Calculated properties

Formula, Space group, System, Theory, Remark, Result
reaction of [Sn(OH)4(H2O)2] with C2H8O7P2 in water to give [Sn(C2H6O7P2)(OH)2(H2O)2] and 2 H2O, -, "ligand, in any protonation state: 1-hydroxyethane-1,1-diphosphonate", r²SCAN-D4/SMD//B3LYP-D4 with 12 explicit outer waters, "not checked against measurements, and ωB97M-V/SMD's mean absolute error on binding constants is 1.8 log units", log10 of the equilibrium constant at 25 °C 3.9
melt-quenched amorphous InGaZnO4 (quench rate 270 K/ps), -, "H atom (neighbours Ga at 1.70 Å (which has 3 O), Zn at 1.76 Å (3 O); nearest O at 2.59 and 2.73 Å) at an O vacancy holding one H (charge -1; as H on metal; the missing O was bonded to 1 In, 1 Ga and 2 Zn; nearest metals Ga at 1.9 Å, Zn at 2.1 Å, In at 2.3 Å, Ga at 2.4 Å and Zn at 2.5 Å)", r2SCAN, "such values missed their lab check, which had only other elements; a learned potential made the glass; metals trap two of the electrons, and in HSE06 such forms are almost never as stable as charge +1", quadrupole coupling C_Q of ²H 0.067 MHz; field-gradient asymmetry η 0.18
Ru, P63/mmc, "interstitial O at the prismatic ⟨a⟩ edge dislocation, Burgers vector 1/3⟨11-20⟩, line along [0001], glide plane (1-100), one defect per 8.5 Å of line", RPBE on PBEsol geometries, the same calculation in r2SCAN missed its lab check in other metals, binding energy to the dislocation (positive if they attract) 2.26 eV
regular Si atom (as a self-trapping site) near the interface of HfO2/SiO2 on Si(001), -, "0.9 Å into the amorphous SiO2 from interface 3, the second interface of SiO2 with HfO2, at a site bonded to 4 O", TASK, one site in one model; shallow levels aren't counted, stable charge across the gap of Si 0.00 e